First-principles data

We ran r2SCAN meta-GGA on LiFeAlH6 (space group P63) and found that its calculated hydrostatic band-gap deformation potential (∂Eg/∂ ln V) is 0.08 eV, its dE_g/dP is -2.1 meV per GPa and its calculated dE_g^dir/d ln V is 0.08 eV. We ran r²SCAN+U on V3MoO6 (space group R3) and found that its calculated hydrostatic band-gap deformation potential (∂Eg/∂ ln V) is 3.06 eV, its dE_g/dP is -14.2 meV per GPa, its calculated dE_g^dir/d ln V is 3.04 eV and its magnetic moment enhancement for a volume increase of 1% is 0.39 %.